Simulation summary

| Formula | Symmetry | Theory | Density of electronic states g(E) within roughly 0.4 eV on either side of the Fermi level [states/eV per atom] |
|---|---|---|---|
| ZrIrCuGa | F-43m | PBEsol | 0.613 |